1. α-cristobalite SiO2(101) with 4.9 single silanols per nm², etch step (*O)3SiCl + HCl(g) + H2O(g) → (*O)2SiCl2 + *OH + H2O(g) (HCl breaking the Si-O back bond, with H2O as the proton's relay), 1.63 nm² cell: transition-state theory on RPBE//r²SCAN+rVV10 (remark: r2SCAN+rVV10 missed its lab check on barriers; a higher saddle may lie on the way; a lower path may exist; a proton is already shared or passed in the adsorbed state) log10 of the rate constant in s⁻¹ for reaction from the adsorbed state at 25 °C -25.9, log10 of the rate constant in s⁻¹ for reaction from the adsorbed state at 250 °C -8.9